DFT results

Crystal & System & Method & Remark & Result \\
\hline
interstitial oxygen near the interface between amorphous Al$_{2}$O$_{3}$ and the underlying amorphous InGaZn$_{4}$O$_{7}$ & 0.3 Å into the amorphous Al2O3 from interface 2, bonded to 1 Al + 1 O at charge 0, bonded to 2 Al + 1 Ga at charge -2 & HSE06 & one site in one model; not converged with the cell's size; this method missed its lab check & (0/-2) charge transition level above the a-InGaZn$_{4}$O$_{7}$ VBM 1.65 eV; separation between the amorphous InGaZn$_{4}$O$_{7}$ conduction-band edge and the 0/-2 trap level, E$_{C}$ − E$_{t}$ 0.82 eV; (0/-2) charge transition level above the a-Al$_{2}$O$_{3}$ VBM 1.74 eV; separation between the amorphous Al$_{2}$O$_{3}$ conduction-band edge and the 0/-2 trap level, E$_{C}$ − E$_{t}$ 3.70 eV \\
a Zn vacancy with added H near the interface of amorphous HfO2 on amorphous InGaZn4O7 & 2.2 Å into the amorphous InGaZn4O7 from interface 1 & HISS & one site in one model; a metastable level in HSE06; the passivant doesn't stay bonded at the defect; the defect moves or rebonds away from this site; includes a wider rearrangement of the stack; its depth differs with its charge; the same calculation in HSE06 missed its lab check & (+1/-1) charge transition level above the a-InGaZn$_{4}$O$_{7}$ VBM 1.71 eV \\